diamond (C) was studied in r2SCAN meta-GGA, where its W_adh with Ni(001) (DFT, r²SCAN) equals 3.73 J/m², its r2SCAN interface energy with Ni(001) equals 4.02 J/m² and its wetting ratio Wad/2γ with Ni(001) (r²SCAN) equals 0.73.